Computed values

Sr6TeSe3S2 (space group C2/m) (at 600 K) was studied in r²SCAN+rVV10, where its 100 × F_cubic/F_harmonic at classical thermal displacements equals 26, its four-phonon percentage of the total scattering rate of heat-carrying phonons equals 14 and its off-diagonal contribution to lattice thermal conductivity in percent equals 11.